First-principles data

Task: estimate the DFT-r2SCAN result for SmMg2Si2 in #123.
Answer: volume 20.6 Å³/atom

Task: estimate the DFT-HSE06 result for Cs2Na3InO4 in #72.
Answer: calculated band gap 3.52 eV